Compound  Space group  Method  Average electron effective mass [m0]
La$_{3}$AgSiS$_{7}$  P6$_{3}$  r²SCAN  1.20
SiSe$_{2}$  I4/mcm  r²SCAN+rVV10  0.58